At the PBEsol level, delafossite PtCoO2 (+1.5% uniaxial strain along [0001]) shows an average DOS within approximately ±0.2 eV of the Fermi level of 0.251 states/eV per atom, an average band velocity magnitude at EF of 4.874 10⁵ m/s, an energy relative to the unstrained structure of 3.851 meV per atom and a σ (uniaxial, tension positive) of 8.038 GPa.
According to r2SCAN, 1T-NbTe2 has an average DOS within approximately ±0.2 eV of the Fermi level of 0.617 states/eV per atom and an average band velocity magnitude at EF of 4.637 10⁵ m/s.
According to mBEEF, Ir2AgCu3Al2 [R3m] (+2% biaxial strain in the (0001) plane) has an average DOS within approximately ±0.2 eV of the Fermi level of 0.414 states/eV per atom.
At the SOGGA level, Y5NiSe4 [I4/m] (+2.4% biaxial strain in the (001) plane) shows an average DOS within approximately ±0.2 eV of the Fermi level of 0.761 states/eV per atom.
At the r2SCAN+SOC level, CaIrInSn [Cmc21] (at 2 GPa) shows an average DOS within approximately ±0.2 eV of the Fermi level of 0.429 states/eV per atom.
At the LDA level, Cu7Sn3 [C2/m] (+1.5% uniaxial strain along [001]) shows an average DOS within approximately ±0.2 eV of the Fermi level of 0.303 states/eV per atom.
According to WC, A15 V3Au has an average DOS within approximately ±0.2 eV of the Fermi level of 1.791 states/eV per atom.
According to PBEsol, CuZn7 [R-3m] has an average DOS within approximately ±0.2 eV of the Fermi level of 0.303 states/eV per atom.
At the PBEsol level, HfAg [P4/nmm] (+2.25% shear strain between [100] and [001]) shows an average DOS within approximately ±0.2 eV of the Fermi level of 0.523 states/eV per atom, an average band velocity magnitude at EF of 4.971 10⁵ m/s, an energy relative to the unstrained structure of 2.555 meV per atom and a shear stress of 1.923 GPa.
According to vdW-DF-cx, Lu3PBi2 [P-3m1] (-1.5% biaxial strain in the (0001) plane) has an average DOS within approximately ±0.2 eV of the Fermi level of 0.240 states/eV per atom.
According to LDA (VWN), CuGeOS [P4/nmm] has an average DOS within approximately ±0.2 eV of the Fermi level of 0.346 states/eV per atom.
According to PBEsol, TiTa2NiSi4 [Pmm2] has an average DOS within approximately ±0.2 eV of the Fermi level of 0.655 states/eV per atom, a Hill-averaged shear modulus GH of 55.23 GPa, a polycrystalline Young's modulus (Hill) of 148.9 GPa, a Hill-averaged Poisson ratio of 0.348, a longitudinal wave speed cL in a polycrystal of 5.301 km/s and a transverse sound velocity vt of the polycrystalline aggregate of 2.557 km/s.